DFT results

Sn2SiGeO8 [Immm, no. 71] by r²SCAN+rVV10 (remark: doubtful: the cell and its end members may not have kept one structure) -> mixing energy relative to SnGeO4 and SnSiO4 in the Immm structure -9.871 meV/atom